| formula | symmetry | system | functional | remark | result |
|---|---|---|---|---|---|
| CoNi2 | Cmcm, #63 | - | HSE03 | - | theoretical energy band gap 0.00 eV |
| Al2B5InN8 | P3m1, #156 | - | rVV10 | - | cell volume per atom 11.3 Å³ per atom |
| Al4Si2SeS | P1 | - | DFT (PBEsol) | - | ΔE vs. I-4 order 40.30 meV/atom |
| CdHgSn2Te4 | P2/m, #10 | - | N12 | - | theoretical energy band gap 0.00 eV |
| AlB3As4 | R3m | +1% uniaxial strain along [1-100] | HSE06 hybrid DFT | - | mean ε_trans -0.145 % |
| NbS6TaV2 | R3, #146 | - | v2-sregTM | - | mean density of states in a window of roughly ±0.2 eV centred on E_F 0.531 states/eV per atom |
| Co3Fe3Ni | I4mm, #107 | - | DFT (PBEsol) | - | cell volume per atom 10.7 Å³ per atom |
| YTi2Co3 | P4/mmm | - | DFT (PBEsol) | - | cell volume per atom 14.2 Å³ per atom |
| MgHg3STe3 | R3m | - | r2SCAN meta-GGA | - | volumetric mass density 6.612 g/cm3; mean nearest-neighbor separation 2.724 Å; a-axis length 4.529 Å; lattice parameter c 44.15 Å; average distance from the Hg site to its 4 nearest neighbors 2.770 Å |
| AuCuZr4 | I422, #97 | - | EAM (force field) | - | lowest zone-centre optic mode frequency (negative when imaginary) 59.75 1/cm |
| Pb2FeNbO6 | Fm-3m | +1.6% uniaxial strain along [110] | MVS | not the ground state | magnetization M 0.50 μB per atom |
| Ga7InSSe7 | P3m1, #156 | under biaxial strain of +1% in the (0001) plane | r2SCAN+D3(BJ) | - | direction-averaged hole mass m_h (harmonic mean) 0.310 m0; elastic strain energy 1.736 meV/atom; average in-plane normal stress (+ tensile, − compressive) 1.224 GPa |
| IrNi3Ru4 | P2/m, #10 | - | HSE06 hybrid DFT | - | bulk modulus B 303 GPa |
| NiSSi | Pca21, #29 | - | r2SCAN meta-GGA | - | cell volume per atom 13.9 Å³ per atom |
| Ba3O10SrTi4 | I4/mmm, #139 | - | HISS | - | cell volume per atom 13.9 Å³ per atom |
| Mn4Ni3Pd2Pt | P4mm, #99 | - | DFT (PBEsol) | - | volumetric mass density 10.33 g/cm3; mean nearest-neighbor separation 2.514 Å; a-axis length 2.851 Å; lattice parameter c 15.90 Å; average distance from the Mn site to its 12 nearest neighbors 2.644 Å |
| TiMo3 | R-3m | +3% biaxial strain in the (11-20) plane | r2SCAN meta-GGA | - | cell volume per atom 16.1 Å³ per atom |
| Au2CuIn | I-4m2 | - | r2SCAN meta-GGA | - | volumetric mass density 14.04 g/cm3; mean nearest-neighbor separation 2.836 Å; a-axis length 4.010 Å; lattice parameter c 8.417 Å; shortest distance between gold and a neighbouring atom 2.836 Å |
| F6HgMo | R-3, #148 | - | DFT-LDA | - | theoretical energy band gap 0.66 eV |
| InNi5 | Cmmm, #65 | AFM stacking of FM (100) layers | r2SCAN-L | - | magnetization M 0.00 μB per atom |
| Ag2HgPbS2Te2 | C2, #5 | - | OFR2 | - | theoretical energy band gap 0.00 eV |
| FeSnTe4Tl2 | I-42m, #121 | - | r2SCAN meta-GGA | - | E_form -0.25 eV atom⁻¹ |
| Hf2N2Se | Immm, #71 | - | GLLB-SC | - | direction-averaged hole mass m_h (harmonic mean) 0.342 m0 |
| Li3NiO2 | P42/mnm, #136 | - | r2SCAN meta-GGA | - | E_form -1.50 eV atom⁻¹ |